DFT-r2SCAN run on Sb on Ta's site in amorphous Ta75Si25, mean over sites (remark: a learned potential made the glass) finished: Bader charge of Sb = -0.73 e, Bader volume of Sb = 21.4 Å³, magnetic moment of Sb = 0 μB, distance from Sb to its nearest atom = 2.62 Å